First-principles data

HgZn2SSe2 (space group I-4m2), (100) surface, 4.0 Å film by DFT-r2SCAN => calculated smallest direct gap 1.952 eV
Zn₄YSr₃ (space group P4/mmm) by PET-MAD-S 1.6 (machine-learned potential) => energy of formation -0.23 eV/atom
Rh₃Nb₂Ta (space group P4/mmm), neutral tantalum-on-niobium antisite (Ta_Nb), 24-atom cell by DFT-r2SCAN => mean outward shift of the defect site's first shell of neighbours -0.005 Å, largest shift of a host atom 0.008 Å
Hf2CN4 (space group P-3m1), (10-11) surface, 11.3 Å film by vdW-DF-C09 => electron affinity 2.90 eV
GaFe₅ (space group C2/m), (100) facet, 3.4 Å film by MACE-MPA-0 (machine-learned potential) => surface energy 2.41 J/m2
HfCu₂Se₃ (space group P2₁/m), neutral copper-on-hafnium antisite (Cu_Hf), 24-atom cell, from the pure elements by MACE-MPA-0+D3(BJ) (machine-learned potential) => defect formation energy 3.66 eV
TiAl2 (space group P63/mmc), Mn substituting for Ti, 1 in 12 by HSE12s => spin polarisation near the Fermi level 17.06 %, net spin moment of the cell 2.255 μB, largest spin moment on one atom 4.471 μB
AlNaI₄ (space group I4̄) by DFT-r2SCAN => calculated smallest direct gap 4.506 eV